Simulation summary

Calculations on an H atom (neighbours Zn at 1.69 Å (which has 3 O), Zn at 1.87 Å (4 O), In at 2.18 Å (5 O); nearest O at 2.42 and 2.58 Å) at interstitial H (charge -1; as H on metal; nearest metals Zn at 1.7 Å, Zn at 1.9 Å, In at 2.2 Å, Ga at 2.7 Å and Ga at 3.1 Å) in melt-quenched amorphous InGaZnO₄ (quench rate 3 K/ps) with HSE06 on r2SCAN geometries (remark: such values missed their lab check, which had only other elements; a learned potential made the glass; usually not the lowest form at this charge; includes a lasting rearrangement of the glass) yield a NQCC C_Q for ²H of 0.042 MHz and an EFG asymmetry parameter η of 0.77.